Calculated properties

We ran r2SCAN on r2SCAN+rVV10 geometries on a Ta atom (bonded to 5 O) of gaseous pentamethoxotantalum (Ta(OMe)5) (isolated molecule) and found that its atoms-in-molecules (AIM) charge on Ta in the ground state is 2.86 e and its QTAIM charge of Ta in the presence of the core hole, including the hole's charge is 2.72 e.

We ran r2SCAN+rVV10 on the reaction [C5H13O2Si]* + Ru(chd)(CO)3 → [C5H13O2Si]Ru(chd)(CO)2* + CO (Ru(chd)(CO)3 = tricarbonyl(1,3-cyclohexadiene)ruthenium) at a full inhibitor layer of trimethoxy(propyl)silane (bound by Si(nPr)(OMe)3 + H* → SiC5H13O2* + CH4O; 2.8 per nm²), less one molecule per cell, on OH-terminated amorphous SiO2 (4.1 OH nm⁻²) (supercell area of 1.45 nm²) (remark: not checked against measurements; an unconfirmed saddle; one patch of a glass that a learned potential made; the slab has a lower form) and found that its ΔE‡ relative to the separated reactants is 1.15 eV and its energy barrier with respect to the adsorbed state is 1.86 eV.

We ran PBEsol ΔSCF on r2SCAN+rVV10 geometries on a Cl atom (bonded to Al and 2 Ni of the surface) of reacted SiCl4 (split into Cl3Si (on Al and Ni) and Cl (on Al and Ni)) on clean NiAl(110) surface (surface concentration Γ = 1.08 nm⁻²) (remark: its lab check passed, but had no case like this; other products may be lower) and found that its Cl 2p3/2 core-level binding energy (CLBE, Fermi-level reference, aligned to one measured peak) is 198.95 eV.

We ran r2SCAN on an O atom (bonded to 4 In at 2.09 to 2.28 Å) in amorphous InGaO_x (In/Ga = 2/1) (melt-quench model no. 1, without defects) (remark: such values missed their lab check; a learned potential made the glass) and found that its ¹⁷O C_Q is 1.97 MHz and its quadrupolar asymmetry parameter ηQ is 0.64.

When Ru-site Ti in amorphous Ru37Ta37N26 (unweighted average over sites) is calculated with r2SCAN (remark: a learned potential made the glass), the Bader charge of Ti is 1.39 e, the Bader volume of Ti is 9.7 Å³, the μ(Ti) is 0.0 μ_B and the nearest-neighbor distance of Ti is 2.21 Å.

We ran r2SCAN+SOC + Boltzmann transport on L12 Au3Cu (remark: the same calculation in r2SCAN missed its lab check) and found that its carrier mean free path of the electrons at 295 K, as the ρλ product over the electron-phonon resistivity is 18.0 nm and its current-weighted average mean free path of electrons at 295 K is 20.2 nm.

When an O atom (bonded to 1 In and 2 Ga; 2.70 Å from the defect) at interstitial H (charge -1; as H on metal; nearest metals Ga at 1.7 Å, Ga at 1.8 Å, Ga at 2.3 Å, Ga at 2.8 Å and In at 3.3 Å) in amorphous In-Ga oxide (In:Ga = 1:5) is calculated with r2SCAN (remark: such values missed their lab check; a learned potential made the glass; usually not the lowest form at this charge), the ¹⁷O C_Q is 5.26 MHz and the quadrupolar asymmetry parameter ηQ is 0.42.

We ran scalar-relativistic r2SCAN on the silicon–gallium neutral-atom pair in isolation (lowest state identified, spin-unrestricted SCF) and found that its net unpaired electron count at an internuclear distance of 1.8 Å is 1, its net unpaired electron count at an internuclear distance of 2 Å is 3 and its net unpaired electron count at an internuclear distance of 2.2 Å is 3.